Ni4YB2 in P42/mnm, No. 136 / r²SCAN / yttrium electric field gradient (Vzz): -4.03 ×10²¹ V/m² / EFG asymmetry (Y): 0.19 / nickel electric field gradient (Vzz): -1.65 ×10²¹ V/m² / EFG asymmetry (Ni): 0.17 / Ni NQCC (absolute value): 6.47 MHz / max. NQR freq. (Ni): 3.25 MHz
SrZrBr6 in C2/m / r2SCAN+rVV10 / shortest Zr–Br bond length: 2.61 Å / shortest Sr–Br bond length: 3.02 Å
K2Pb(OH)6 in R-3 / r2SCAN shifted to the HSE06 gap / refractive index extrapolated to infinite wavelength: 1.70 / optical dielectric constant: 2.88 / refractive index at 589 nm: 1.73 / optical birefringence (λ → ∞): 0.001 / birefringence value (Δn) at λ = 589 nm: 0.002 / reciprocal dispersive power: 30
Ir5Ta4Mg in P4/mmm, No. 123, 193Ir Mössbauer parameters / r²SCAN / average Mössbauer isomer shift (IS) referenced to iridium metal: 0.84 mm/s
KCo2SbCl8 in R-3 / r2SCAN+U+rVV10 / magnetic moment: 0.00 μ_B/atom
Gd4Ba3O9 in R32, No. 155 / r²SCAN / electron density-of-states effective mass: 0.71 m_0 / effective density of states in the conduction band at room temperature: 1.5e+19 per cm³ / energy separation to the next conduction band of the same spin: 0.93 eV / hole effective mass mh*: 5.9 m_0 / hole DOS effective mass: 13 m_0 / valence band effective density of states Nv at room temperature: 1.1e+21 per cm³
Hg3TeS2F6 in P-3m1 / HSE06 / computed minimum vertical gap between the valence and conduction bands: 2.69 eV / computed fundamental gap including spin–orbit effects: 2.48 eV / computed lowest direct bandgap including spin-orbit interaction: 2.68 eV
Al3Ga2Ag4 in P3m1, No. 156 / r²SCAN / Im ε_inter at ħω = 3 eV: 9.6 / Im ε_inter at ħω = 5 eV: 2.5
L21 InPd2Tm / r²SCAN / reflectivity (450 nm): 23 % / reflectivity (550 nm): 56 % / reflectivity (633 nm): 74 % / reflectivity (650 nm): 76 %
PdRh6Co in C2/m, No. 12 / r²SCAN / magnetic moment: 0.00 μ_B/atom
NiLiNa3TeO6 in C2, No. 5 / r2SCAN+U / shortest Te–O bond length: 1.95 Å / shortest Li–O bond length: 1.98 Å / shortest Ni–O bond length: 2.10 Å / shortest Na–O bond length: 2.22 Å
Cu5PdBaP2 in P4/mmm, No. 123 / r²SCAN / bulk modulus B: 80 GPa